Computed values

With r²SCAN, we obtain for Ge in the symmetric tilt Σ3(111)/[11̄0] GB of fcc Cu (substituting for Cu 2.1 Å from the boundary plane, one solute atom per 0.66 nm²) (remark: this method missed its lab check) a segregation energy from a substitutional site in bulk Cu (negative if bound) of 0.01 eV.